Simulation summary

| Crystal | Space group | Theory | Result |
|---|---|---|---|
| La2CoNiSe6 | R-3 | PET-OMat-S (machine-learned potential) | atomic volume 21.6 Å³/atom |
| Sn2TiTe6 | P-3m1, #164 | HSE06+D3(BJ) | computed electronic band gap 0.00 eV |